Calculated properties

An In atom (bonded to 4 O at 2.02 to 2.07 Å) in low-density amorphous structure of InGaZnO$_{4}$ at 5.53 grams per cubic centimetre (pristine structure from quench run 8) was studied in r2SCAN (remark: such values missed their lab check, which had only other elements; a learned potential made the glass), where its ¹¹⁵In quadrupolar coupling constant C_Q equals 139 MHz and its quadrupolar asymmetry parameter η$_{Q}$ equals 0.45.